Calculated properties

Ba2CaO3 (Immm) / r2SCAN / K_0 81 GPa
Y3ScO6 (R-3), Ta replacing Sc (TaSc) (site 2 of 2), 1-in-4 replacement / PBEsol / ΔE_sub 4.91 eV
YScCu2Ga2 (P-3m1) / r2SCAN / density of states within about 0.4 eV of the Fermi energy 0.465 states/eV per atom
purple plague (AuAl2) (Fm-3m), Ga substituting for Al, 1 in 16 / PET-OMat-S (machine-learned potential) / ΔE_sub 0.33 eV
YSnSe2O (P4/nmm), neutral Se vacancy defect (VSe) (4-fold site), relative to the pure elements, supercell of 30 atoms / HSE06+D3(BJ) (remark: doubtful: it includes the strain energy of another functional's geometry) / ΔE_f 1.70 eV
K2Na2PdPtAs4 (C2/m) / r2SCAN (remark: doubtful) / CBM effective mass 0.29 m₀
MgCd2HgTe4 (R3m) / PBEsol / calculated bandgap 0.33 eV
WRuNi2 (I-4m2), Fe substituting for Ru, 1 in 8 / vdW-DF2 (remark: doubtful: it includes the strain energy of another functional's geometry) / ΔE_sub 0.09 eV